Computed values

formula	symmetry	case	method	remark	top zone-centre optical mode [cm-1]
Cd4SnS5	I4/mmm	at 1 GPa	r2SCAN	without LO-TO splitting	273